Within PBEsol+U, the point defect Fe_{Si} in FeSi-type ruthenium monosilicide (1 in 16) is found to have a net spin magnetic moment per cell of 4.015 Bohr magnetons and a largest local magnetic moment (spin contribution) of 3.511 Bohr magnetons.

AlAs6Ga4In3Sb2 [#8] was studied in r2SCAN (remark: doubtful: the gap is so narrow that the bands may be inverted), where its effective mass of electrons equals 0.03 m_0.

Within HSE06, GaN4PZn2 [#82] is found to have a computed direct band gap of 4.413 eV and a m_h* (harmonic average over directions) of 0.991 m_0.

The (110) surface of YAg2In [Fm-3m] (4.9 Å film) was studied in r2SCAN+rVV10, where its mean density of states in a window of roughly ±0.2 eV centred on E_F equals 0.474 states/eV per atom.

The (110) surface of Sc5Sb4S [I4/mmm] (8.6 Å film) was studied in PBEsol, where its surface energy equals 0.58 J m⁻².

Ag substituting for Cd in Cd2GeAs4 [Pnma] (1 in 8) was studied in PET-MAD-S 1.6 (machine-learned potential), where its ΔE_sub equals 0.65 eV.

Within r2SCAN+rVV10, the point defect Ga_{Ge} in vanadium aluminum germanide V6AlGe [#200] (1 in 4) is found to have a ΔE_sub of 0.65 eV.

Within PBEsol, Au2BiK4P [#38] is found to have a volume per atom of 31.2 Å³ per atom.

The neutral point defect V_{Pt} (site 3 of 3) in Y2Pt4NiAl3 intermetallic [#115] (30-atom cell) was studied in HSE06, where its mean density of states in a window of roughly ±0.4 eV centred on E_F equals 0.384 states/eV per atom.

Within LDA, the tantalum nickel phosphide Ta4NiP [#124] (remark: doubtful: it includes the strain energy of another functional's geometry) is found to have a formation energy of -0.50 eV per atom.

Within PBEsol, Au2GaSb [I-42d] is found to have a lattice parameter a of 4.507 Å, a c-axis length of 16.75 Å, a density of 11.43 g cm⁻³, a mean distance to the closest neighbouring atom of 2.600 Å and a minimum nearest-neighbour distance of 2.565 Å.

Within PBEsol, Al8GaInN4P6 [#8] is found to have a formation energy of -0.51 eV per atom.

The point defect Nb_{Hf} (site 1 of 2) in GeHf2O8Si [#35] (1 in 8) was studied in PBEsol (remark: doubtful), where its largest local magnetic moment (spin contribution) equals 0.367 Bohr magnetons.

The neutral point defect V_{Al} (5-fold site) in yttrium aluminum oxide Y4Al4O11 [#6] (38-atom cell) was studied in HSE06, where its average outward relaxation of the first-neighbor shell around the defect equals 0.105 Å and its largest displacement magnitude among host-lattice atoms equals 0.294 Å.

CaCu2P2 [P4/nmm] was studied in PBEsol, where its formation energy equals -0.61 eV per atom.

the tantalum platinum silicide TaPtSi [#11] was studied in r2SCAN, where its volume per atom equals 15.4 Å³ per atom.

The (010) surface of Ge5S2Se2Te [Cm] (3.9 Å film) was studied in SG4 (remark: doubtful: it includes the strain energy of another functional's geometry), where its surface energy equals 0.24 J m⁻².

Within HSE06, the neutral point defect N_{i} in AsCa3P2 [#189] (36-atom cell, from the pure elements) (remark: doubtful: it includes the strain energy of another functional's geometry) is found to have a formation energy E_f of 0.53 eV.

Within r2SCAN+rVV10, the neutral point defect Ga_{i} in thallium gallium oxide TlGaO2 [#46] (32-atom cell, from the pure elements) is found to have a formation energy E_f of 2.96 eV.

Within MACE-MPA-0 (machine-learned potential), the rubidium potassium tin iodide RbK3Sn2I12 [#1] is found to have a modulus of rigidity (Hill average) of 2.37 GPa, a VRH-averaged elastic modulus E of 6.51 GPa, a Γ-point frequency of the computational cell's topmost phonon branch of 144.9 cm⁻¹, an energy relative to the composition-weighted average of K2SnI6 and Rb2SnI6 in their P21/c forms of 0.566 meV atom⁻¹, a Poisson's ratio (Hill) of 0.371 and a polycrystalline longitudinal elastic wave velocity v_l of 1.700 km s⁻¹.

Within r2SCAN, C4Ge2Pb3Si3 [#8] is found to have a formation energy of 0.68 eV per atom.

Within vdW-DF3-opt1, silver arsenate (Ag3AsO4) [#218] is found to have a mean density of states in a window of roughly ±0.4 eV centred on E_F of 0.318 states/eV per atom.

The neutral point defect O_{i} in Mg3Y3Rh2Zn intermetallic [#157] (27-atom cell, from the pure elements) was studied in PBEsol, where its formation energy E_f equals -4.24 eV.

Within PBEsol, PtHg4Cu3 intermetallic [#47] is found to have a formation energy of 0.08 eV per atom.